Calculated properties

HSE predicts that interstitial Ti (Ti_i) diffusion in rhombohedral lithium tantalate in #161 (4+ charge state) has an E_mig for 3D diffusion of 3.40 eV.

r²SCAN gives the F–vacancy pair moving on the O sublattice in bixbyite scandium oxide in #206 (1+ charge state) (remark: At the highest saddle the closed shell isn't the lowest electronic state) an E_mig for 3D diffusion of 2.42 eV and a highest transition state energy for dopant hopping of 2.16 eV.

HSE predicts that the S–vacancy pair moving on the O sublattice in tetragonal tin monoxide in #129 (2+ charge state) has an Em in the (0 0 1) plane of 0.74 eV and a highest transition state energy for dopant hopping of 0.18 eV.

HSE06 on a learned potential's paths gives Mg migration by the vacancy mechanism in MgV2O4 in I41/a (charge: 2, path: the easiest) an Em of 0.57 eV.

r²SCAN gives Cl migration by the vacancy mechanism in HfSiO4 in I41/amd (zircon-type, on O's site, paired with a vacancy of O, charge +3) an E_mig for 3D diffusion of 3.32 eV and a highest transition state energy for dopant hopping of 3.21 eV.

RPA+ on HSE06's orbitals predicts that Bi migration by the vacancy mechanism in Si (diamond-cubic, on Si's site, paired with a vacancy of Si, charge -1, unpaired electrons: 2) (remark: If the spin changes on the way, to 0 unpaired electrons, the barrier in r2SCAN could be as low as 1.65 eV; If the spin changes on the way, to 0 unpaired electrons, the barrier in HSE06 could be as low as 1.52 eV; The program warned of gap_may_close and lost_moment; this method missed its lab check) has a barrier to long-range migration in 3D of 1.78 eV.

RPA+ on r2SCAN's orbitals predicts that interstitial P (P_i) diffusion in polar orthorhombic hafnium oxide (1- charge state) (remark: this method missed its lab check) has an activation energy for migration along [1 0 0] of 0.70 eV.

RPA+ on HSE06's orbitals predicts that Be migration by the interstitial mechanism in CdTe (zinc-blende, charge +2) (remark: this method missed its lab check) has a barrier to long-range migration in 3D of 0.74 eV.

r²SCAN predicts that interstitial P (P_i) diffusion in 4H-silicon carbide in #186 (1- charge state) has an Em in the (0 0 1) plane of 1.35 eV and an Em (3D, upper bound) of 1.98 eV.

r²SCAN gives the Cl–vacancy pair moving on the S sublattice in bulk 2H-molybdenum disulfide in #194 (1+ charge state) (remark: In r2SCAN, at the highest saddle, a mostly empty level lies below the host's valence edge, so the defect may not quite hold this charge there) an Em in the (0 0 1) plane of 2.83 eV, a highest transition state energy for dopant hopping of 2.83 eV and an Em (3D, upper bound) of 4.84 eV.

r2SCAN on a learned potential's paths gives interstitial Cu (Cu_i) diffusion in long-period superstructure ε-Cu3Sn (path: the easiest) an Em of 0.06 eV.

RPA+ on r2SCAN's orbitals gives interstitial H (H_i) diffusion in ordered zinc blende Si0.5Ge0.5 (1- charge state) a barrier to long-range migration in 3D of 0.89 eV.